Calculated properties

crystal; space group; system; functional; result
Bi2Se3O10; C2/c; neutral O vacancy (site 2 of 5), 30-atom cell; revPBE+D3(BJ); "theoretical largest spacing between adjacent energy levels near the Fermi level 3.271 eV; theoretical highest occupied to lowest unoccupied eigenvalue gap 3.271 eV"
hafnium germanate; #88; antimony substitutional on germanium, 1 in 4; HSE06; "theoretical largest spacing between adjacent energy levels near the Fermi level 2.590 eV; theoretical highest occupied to lowest unoccupied eigenvalue gap 1.063 eV; total spin magnetic moment of the cell 0.981 μ_B; max. atomic spin moment m_s 0.262 μ_B"